DFT results

Formula & System & Method & Remark & Principal ¹³⁹La hyperfine value (smallest in size) [MHz] & Principal ¹³⁹La hyperfine value (middle in size) [MHz] & Principal ¹³⁹La hyperfine value (largest in size) [MHz] \\
\hline
hexagonal lanthanum oxide & lanthanum-site hafnium neighboring a vacancy on the oxygen sublattice, charge -2, spin 3/2, on the O site with 4 La at a mean 2.39 Å, about C3v symmetry, nucleus: La with 6 O at 2.39 to 2.97 Å, with the most spin, mean of 3 alike & HSE06 & hardly checked against measurements for such a metal; the ground state is unsure; the orbital term is left out, and may be large; the isotropic part lacks core polarization & 53.7 & 59.8 & 73.9 \\